Computed values

crystal	symmetry	case	functional	remark	result
indium zinc oxide (amorphous, 5 In per 1 Zn)	-	In atom (bonded to 6 O; to 5 O without the defect; 3.61 Å from the defect) at an O vacancy (charge +2; the missing O was bonded to 3 In and 1 Zn; nearest metals Zn at 1.3 Å, In at 2.3 Å, In at 2.4 Å, In at 2.9 Å and Zn at 3.2 Å)	r2SCAN	not checked against measurements; a learned potential made the glass; includes a lasting rearrangement of the glass; without the cell's charged background, about 0.2 eV higher per unit of positive charge; with the core hole its sign may differ	initial-state In 1s binding energy relative to the average for indium in the defect-free film 0.41 eV; In 1s binding energy shift without final-state effects, relative to the same atom in the absence of the defect 0.11 eV
bare Mo(110)	-	C atom (in C3H11AlN; bonded to 3 H and N; one of 3 alike) of reacted AlH3(NMe3) (split into C3H11AlN (on Mo) and H (on Mo)), coverage 0.89 per nm²	r2SCAN+rVV10	other products may be lower	length of the C–H bond 1.09 angstrom; length of the C–N bond 1.48 angstrom; height relative to the topmost heavy atom of the surface before adsorption 4.5 angstrom
second transition state in the aqueous cleavage of the Si-H bond of SiH(OH)2-H by F⁻	-	3 further explicit waters, etchant at 1 mol/L, associative path; at this point: Si-H breaks	ωB97M-V/SMD//B3LYP-D4	-	Si-H WBO (bond to leaving group) 0.18; IAO partial charge of the central Si 1.66 e; leaving-hydrogen IAO charge -0.51 e
BN	F-43m	O on N's site next to a vacancy of B, charge -1, spin 1/2, about Cs symmetry, nucleus: N with 4 B at 1.56 to 1.59 Å, 2.44 Å from the atom with the most spin	r2SCAN on HSE06 geometries	-	CQ(¹⁴N) 0.07 MHz; net unpaired spin inside the atomic Voronoi polyhedron 0.036 electrons
InGaZnO4 (IGZO)	P2/m, #10	(Vac_{Zn} + W_{In}) complex, Ga and Zn ordered in rows, charge 0, spin 1/2, on the In site with 6 O at a mean 2.19 Å, about C1 symmetry, nucleus: In with 6 O at 2.15 to 2.23 Å, 3.34 Å from the atom with the most spin	DD-PBE0 on HSE06 geometries	sensitive to the k-mesh; the isotropic part lacks core polarization	A_iso(¹¹⁵In) 406 MHz; axial component of the ¹¹⁵In hyperfine tensor, (A∥ − a_iso)/2 4.63 MHz
cleavage of the Si-O bond in Si(CH2OH)(OH)2-OSiH3 by aqueous OH⁻, a cluster model for low-k dielectrics and silane monolayers	-	plus 3 explicit H2O, etchant conc. 1 M, proceeding associatively	ωB97M-V/SMD//B3LYP-D4	this method missed its lab check	Gibbs free energy barrier at 25 °C (largest rise from the reactants or any preceding minimum) 47.6 kJ mol⁻¹; log10 of the pseudo-first-order Eyring rate constant per bond in s⁻¹ at 25 °C and 1 mol/L etchant 4.4; base-10 logarithm of the second-order rate constant per bond in L/(mol·s) from the Eyring equation at 25 °C and infinite dilution 7.6
gaseous EtOH	-	name: ethanol	G0W0@ωB97X-D3(BJ)//ωB97X-D3(BJ)	not checked against measurements	vertical ionization energy from occupied level 8 (counted from the HOMO, degenerate levels as one) 20.7 eV; vertical ionization energy from occupied level 9 (counted from the HOMO, degenerate levels as one) 24.4 eV; vertical ionization energy from occupied level 10 (counted from the HOMO, degenerate levels as one) 31.9 eV
fluorinated monoclinic HfO2(-111), with 18.3 F per nm²	-	recoil ejection of O from the surface, kick along the outward normal to the O atom, which has 4 O-Hf bonds to the surface and lies 2.94 Å below the highest atom, 1.31 nm² cell at 0 K	r2SCAN molecular dynamics	not checked against measurements	estimated final outward KE of ejected O following a recoil of 18.95 eV 0.12 eV; estimated final outward KE of ejected O following a recoil of 19.77 eV 1.76 eV; estimated final outward KE of ejected O following a recoil of 21.52 eV 6.04 eV
Ru (ruthenium metal)	P6_3/mmc, #194	substitutional Mn-Mn pair on Ru sites, 96-site supercell, r = 3.78 Å, lattice-site spacing 3.79 Å, 4 shared neighbours of the host, ↑↑ moments	RPBE on rescaled r2SCAN geometries	the same calculation in r2SCAN missed its lab check on indium's pairs in Cu and Ag; the functionals find different magnetic states	binding energy Eb (positive values indicate an attractive interaction) 0.004 eV
hexagonal La2O3	P-3m1	Si on La's site next to a vacancy of La, charge -2, C1 but nearly Cs symmetry	HSE06 at r2SCAN's lattice	-	average distance between the defect Si atom and 4 neighboring O atoms 1.653 angstrom
ZrO2:Lu (Pca2₁, 6.25% cation-site substitution, 1.56% of O sites vacant for charge balance)	-	0% biaxially strained (001) film, disorder represented by a single Zr30Lu2O63 SQS, concerted polarization flip via Pbcm as the oxygens pass between cations from one side of their plane to the other	r2SCAN+rVV10	not checked against measurements	ferroelectric switching barrier 138.8 meV per formula unit; relative energy of the reversed state (initial state = 0, dopants not redistributed) 1.9 meV per formula unit; spontaneous polarisation along c, taken as half the switched charge 66.3 μC/cm²
vacant O site near the boundary between non-crystalline La2O3 and non-crystalline HfO2	-	at a depth of 2.3 Å in amorphous HfO2 from interface 1, 3-fold coordinated by Hf	HSE06	one site in one model; not converged with the cell's size; a lower structure may be missing; this method missed its lab check	defect effective U parameter centered on charge state +1 0.32 eV
amorphous 4:1:1 indium-gallium-zinc oxide	-	O atom (bonded to 2 In and 1 Ga; 1.60 Å from the defect) at interstitial H (charge +1; as a hydroxyl; nearest metals In at 2.5 Å, In at 2.6 Å, In at 2.6 Å, In at 2.7 Å and Ga at 2.8 Å)	LAK on r2SCAN geometries	such values missed their lab check; a learned potential made the glass	C_Q(¹⁷O) 2.38 MHz
reaction of In(OH)2(H2O)-OGa(OH)2(H2O) with H3PO4 in water breaking the In-O bond (cluster model of an In, Ga, Zn or Sn oxide such as IGZO or ITO)	-	explicit solvation by 3 extra H2O, etchant conc. 1 M, alternate mechanism to the lowest found, via initial addition of the new ligand to the metal	ωB97M-V/C-PCM//B3LYP-D4	this method missed its lab check; the metal has fewer neighbors than in many solids, so may react far more easily than its film; the metal may hold too few waters; ωB97M-V's barriers on metals are below measured ones; forms with a further bridge, which can be much lower, were left out	Gibbs free energy barrier at 25 °C (largest rise from the reactants or any preceding minimum) 46.3 kJ mol⁻¹
unmodified TiC (100) surface	-	ordered monolayer of the phosphonic acid C4H11O3P (R-PO(OH)2 → RPO3H* + ½ H2, R = butyl), 4.29 molecules/nm², 2 per cell	rev-vdW-DF2	not checked against measurements	reaction energy per molecule relative to the uncoated surface and gas-phase molecules (negative = favorable) -2.03 eV; monolayer formation energy per unit area from the uncoated surface and the gas (negative if favourable) -8.7 eV/nm²; WF of the uncoated surface 4.69 eV
BaF2(111)	-	reaction Ba(py)2* + 2 F* → Ba vacancy + BaF2(py)2(g) (py = pyridine) at a top Ba atom (originally bonded to 7 F), 1.48 nm² cell	r2SCAN+rVV10	not checked against measurements; a state may be metastable	energy to desorb the etch product 5.62 eV
gaseous Si(OMe)(OEt)	-	name: ethoxo(methoxo)silicon	binary-encounter-Bethe (BEB) theory on G0W0 levels//ωB97X-D3(BJ)	this method missed its lab check	maximum total electron-impact ionization cross section 15.5 Å²
the aqueous cleavage of the Si-O bond of Si(CH3)(OH)2-OSiH3 (a cluster model of a low-k organosilicate) by F⁻	-	2 further explicit waters, etchant at 1 mol/L, associative path	ωB97M-V/SMD//B3LYP-D4	this method missed its lab check	Gibbs free energy of the reactant complex relative to the separated reactants at 25 °C 4.5 kJ mol⁻¹; ΔG of TS1 for Si-F bond formation at 25 °C with respect to the separate reactants 39.5 kJ mol⁻¹; G(adduct intermediate) − G(separated reactants) at 25 °C 25.1 kJ mol⁻¹; G(TS2) − G(separated reactants) for the Si–O bond-breaking step at 25 °C 47.7 kJ mol⁻¹; G(product complex) − G(separated reactants) at 25 °C 18.1 kJ mol⁻¹
Nb (niobium metal)	Im-3m, #229	Mn_{i} migration	optB86b-vdW on r2SCAN geometries	-	Mn magnetic moment at the saddle point 0 μ_B
CH3CH2CH2C* dissociation to CH3CH2CHC* and H* on C54-phase TiSi2(131) with mixed Si/Ti termination (indexed with a < b < c)	-	-	optB88-vdW//rev-vdW-DF2	not checked against measurements	ΔEr (each adsorbed species calculated separately) 0.19 eV
dissociative electron attachment to gas-phase Fe(CO)3(PF3) forming PF3⁻ and Fe(CO)3	-	-	PBE0-D3(BJ)//ωB97X-D3(BJ)	not checked against measurements; a ground state's spin is unsure	0 K thermochemical limit for the reaction 1.58 eV
β-Ga2O3	C2/m	Li on Ga's site next to Si on Ga's site, charge +1, spin 1, on the Ga site with 4 O at a mean 1.84 Å and the Ga site with 4 O at a mean 1.84 Å, about C1 symmetry, nucleus: Ga with 6 O at 1.93 to 2.07 Å, 2.03 Å from the atom with the most spin	PBEsol on HSE06 geometries	-	e²qQ/h for ⁶⁹Ga 11.3 MHz; net unpaired spin inside the atomic Voronoi polyhedron -0.007 electrons
α-Ga2O3 (R-3c) with Ge on 1.56% of the Ga sites (6.5×10²⁰ cm⁻³)	-	periodic array of neutral dopants, at the undoped r2SCAN lattice, no spin-orbit coupling	TASK on r2SCAN geometries	not checked against measurements	doped-to-undoped band velocity ratio at the Fermi surface, corrected for supercell band folding 0.99; Fermi-surface spectral weight of the unfolded band 96 %; proportion of the band's wavefunction weight on Ge sites at E = EF 3.4 %; host band weight on the substitution site before doping (at the Fermi surface) 0.9 %
interstitial In near the interface of amorphous SiO2 on amorphous InGaZnO4 (model 2)	-	3.7 Å into the amorphous SiO2 from interface 2, bonded to 4 O at charge +3, bonded to 1 O at charge +1, Fermi level at the VBM of amorphous InGaZnO4, against tetragonal In	r2SCAN	one site in one model; not checked against measurements	defect formation energy in charge state +1 -2.43 eV
the reaction Pt(CH2CHCH2)2* → Pt(CH2CHCH2)* + CH2CHCH2* on Si-terminated PtSi(011) (axes b < a < c) precovered with 5.7 Cl per nm²	-	1.58 nm² cell	rev-vdW-DF2	this method missed its lab check on clean surfaces' barriers; the saddle is mainly another motion than the bond's breaking	forward activation barrier from the adsorbed reactant 0.42 eV; apparent activation barrier, referenced to the gas-phase reactant -0.24 eV; change in transition-state energy from the clean surface, with both energies relative to the gas 3.08 eV
Cl loss from adsorbed NiCl2 to give NiCl* and Cl* on the Al/Ni termination of NiAl(110) after preadsorption of 3.2 CH3CH(CH2)CH3/nm²	-	supercell area of 0.94 nm²	RPBE//rev-vdW-DF2	-	reverse activation energy relative to the separately adsorbed products 0.71 eV; change in transition-state energy from the clean surface, with both energies relative to the gas 0.65 eV
diamond-cubic germanium	-	(S_{Ge} + Al_{Ge}) complex, at the measured lattice, charge 0, spin 1/2, about C3v symmetry, nucleus: Ge with 3 Ge at 2.45 to 2.46 Å and 1 S at 2.51 Å, with the most spin, mean of 3 alike	DD-PBE0 on HSE06 geometries	the cell is far too small for this state; sensitive to the k-mesh	net unpaired spin inside the atomic Voronoi polyhedron 0.100 electrons
HCl-modified H:Si0.5Ge0.5(100)-(2×1) (3.3 added HCl/nm², originally one H per dimer atom)	-	recoil ejection of SiHCl from the surface, SiHCl with 2 Si-Ge bonds to the surface given 5.953 eV of translational energy straight out along the normal, its Si starting 3.49 Å under the highest atom, single run in a 1.22 nm² cell at 0 K	r2SCAN molecular dynamics	-	outward normal displacement Δz of SiHCl at 13.74 fs 0.560 angstrom; outward normal displacement Δz of SiHCl at 26.93 fs 1.02 angstrom; outward normal displacement Δz of SiHCl at 46.73 fs 1.51 angstrom; outward normal displacement Δz of SiHCl at 86.33 fs 2.01 angstrom; outward normal displacement Δz of SiHCl at 144.73 fs 2.52 angstrom; outward normal displacement Δz of SiHCl at 197.07 fs 3.02 angstrom
Ta	Im-3m	Bi migration by the vacancy mechanism, on Ta's site, paired with a vacancy of Ta	PBEsol on r2SCAN geometries	the same calculation in r2SCAN missed its lab check on differences between solutes	Q with thermal equilibrium vacancies 3.70 eV; Q at fixed vacancy concentration 0.43 eV
Aurivillius-phase SrBi2Ta2O9	Cmc21	Sc on Ta's site	r2SCAN	-	d_min(Sc–O), q = 0 2.00 angstrom; Sc dopant offset from the lattice site at q = 0 0.18 angstrom; d_min(Sc–O), q = -2 2.02 angstrom; Sc dopant offset from the lattice site at q = -2 0.04 angstrom
CaF2	Fm-3m	Y on Ca's site, net spin 0 μB at charge +1 and 1 μB at charge 0	r2SCAN	one charge is never the lowest (negative U); from an extrapolated curve; such barriers missed their lab check, and real ones can be far lower	classical electron capture barrier at charge +1 from the configuration coordinate diagram 0.19 eV; Marcus activation energy for electron capture by the defect in charge state +1 0.21 eV
substrate-free ZrO2 film with a thickness of 10 cation layers, cut parallel to the (111) plane of the polar Pca21 crystal	-	c as the polar axis, unpassivated	r2SCAN on r2SCAN+rVV10 geometries	not checked against measurements; it may have no barrier to the lower form; only metastable	vacuum level on the side the polarization points toward minus that on the opposite side -3.30 eV